formula  symmetry  case  method  remark  result
Pt5S3Se5Te2  P3m1, No. 156  Se-site Bi (Bi_Se) (site 5 of 5), 20% Bi substitution  r²SCAN+rVV10  -  density of states within about 0.4 eV of the Fermi energy 0.275 states/eV per atom
CoMoNi2  I4/mmm, No. 139  -  r2SCAN meta-GGA  -  density of states within about 0.4 eV of the Fermi energy 1.067 states/eV per atom
PdSb3Zr2  P-4m2, No. 115  -  r2SCAN meta-GGA  -  density of states within about 0.4 eV of the Fermi energy 0.480 states/eV per atom
AlTa2W  P4/mmm, No. 123  neutral Al monovacancy (V_Al), cell size N_atoms = 32  DFT (PBEsol)  -  density of states within about 0.4 eV of the Fermi energy 0.629 states/eV per atom
Pd5Pt2  C2/m, No. 12  neutral Pd monovacancy (V_Pd) (next to 9 Pd and 3 Pt), cell size N_atoms = 28  N12  -  density of states within about 0.4 eV of the Fermi energy 1.678 states/eV per atom
Mg3RhAg2  P4/mmm  -  r²SCAN+rVV10  -  density of states within about 0.4 eV of the Fermi energy 0.291 states/eV per atom
Ba3Cu4Sb4  C2/m, No. 12  -  r²SCAN+SOC  -  density of states within about 0.4 eV of the Fermi energy 0.215 states/eV per atom
Pt3In8Ga  Pm-3m  Ni substituting for Pt, 1 in 6  r²SCAN+rVV10  -  density of states within about 0.4 eV of the Fermi energy 0.320 states/eV per atom
Sr2Zn3Al4Si  P-4m2  neutral Al vacancy (site 1 of 3), 30-atom cell  HSE06 hybrid DFT  -  density of states within about 0.4 eV of the Fermi energy 0.312 states/eV per atom
Al2CoCuRh2Ti2  P-4m2, No. 115  Al-site Pb (Pb_Al), substituted fraction x = 1/8  r2SCAN meta-GGA  -  density of states within about 0.4 eV of the Fermi energy 0.484 states/eV per atom; spin polarisation in the vicinity of the Fermi level 30.54 %; cell spin magnetic moment 5.942 μB; maximum local spin moment 1.499 μB
Ba4LaSn3O12  Im-3m  Ge substituting for Sn, 1 in 6  HSE06 hybrid DFT  -  density of states within about 0.4 eV of the Fermi energy 0.510 states/eV per atom
BCo  I41/amd, No. 141  Co-site Ni (Ni_Co), substituted fraction x = 1/16  HSE06 hybrid DFT  -  density of states within about 0.4 eV of the Fermi energy 0.271 states/eV per atom
Ir7W  Fm-3m, No. 225  neutral W monovacancy (V_W), cell size N_atoms = 32  OFR2  -  density of states within about 0.4 eV of the Fermi energy 0.809 states/eV per atom
Ge3Si8Sn3  R3m, No. 160  Ge-site H (H_Ge) (site 3 of 3), substituted fraction x = 1/9  DFT (PBEsol)  doubtful: it relaxed to a cell whose proportions differ from the given one's by over 8%  density of states within about 0.4 eV of the Fermi energy 0.146 states/eV per atom
Mo5Nb2Ti  I4/mmm, No. 139  Ti-site Hf (Hf_Ti), substituted fraction x = 1/4  HSE06 hybrid DFT  -  density of states within about 0.4 eV of the Fermi energy 0.644 states/eV per atom
CaLa3Se4  Cmmm, No. 65  neutral Se monovacancy (V_Se) (next to 1 Ca and 5 La), cell size N_atoms = 32  HSE06 hybrid DFT  -  density of states within about 0.4 eV of the Fermi energy 0.408 states/eV per atom